Formula, Symmetry, System, Functional, Result
magnesium antimonide (Mg₃Sb₂), "P4̄m2, #115", -, BEEF-vdW, magnetic moment 0.0 μB per atom
magnesium titanium tin oxide (MgTi₂SnO₆), "R3̄, #148", -, DFT (r2SCAN), density 4.16 g/cm³; energy above competing phases 16 meV/atom; cohesive energy 6.02 eV/atom
rubidium iron chromium bromide (Rb₂FeCrBr₆), "P2/m, #10", -, r2SCAN+U+rVV10, density 4.31 g/cm³
lithium lanthanum nickel oxide (LiLa₂NiO₅), "Ima2, #46", -, DFT (r2SCAN), density 6.10 g/cm³; energy above competing phases 55 meV/atom; cohesive energy 5.86 eV/atom
Fe₃Co₂ intermetallic, "R3̄m, #166", -, DFT (r2SCAN), volume 11 Å³ per atom
hafnium rhodium palladium silicide (Hf₂RhPd₂Si₂), "Pbam, #55", -, DFT (PBE), largest atomic moment 0.06 μB; magnetisation 0.03 T; size of the spin polarisation at Fermi level 29 %; lead of parallel spins over the best other order 1 meV per magnetic atom
potassium tantalum technetium nitride (K₂TaTcN₄), "P2₁, #4", -, hybrid DFT (HSE06), band gap by HSE06 0.69 eV
lithium zirconium chloride (Li₂ZrCl₆), "P3̄1m, #162", -, DFT (r2SCAN), Bader charge of Cl -0.72 e
TaFeBi, F-43m, no spin, r2SCAN+rVV10, volume 18 Å³ per atom
cesium chromium iodide (Cs₂CrI₄), "P2₁/m, #11", -, r2SCAN+rVV10, density 4.25 g/cm³; energy above competing phases 72 meV/atom; cohesive energy 2.81 eV/atom
sodium lanthanum copper phosphide (NaLa₂Cu₃P₃), "P6₃/mmc, #194", -, DFT (r2SCAN), formation energy -0.9 eV per atom
KNi₂GeP, "P2₁/m, #11", -, DFT (r2SCAN), volume 20 Å³ per atom